First-principles data

[r2SCAN+rVV10] CoCsS2 (space group Immm): density = 3.86 g/cm³, energy above competing phases = 15 meV/atom, cohesive energy = 3.84 eV/atom
[DFT-PBE] Cs3BiO4 (space group P-421c): volume = 28.0 Å³ per atom